Simulation summary

Task: estimate the PET-OMAD-S (machine-learned potential) result for hexagonal Ti6PtAl2 intermetallic [P-62m, #189].
Answer: lowest optical phonon frequency at Γ (imaginary shown as negative) 114.9 cm^-1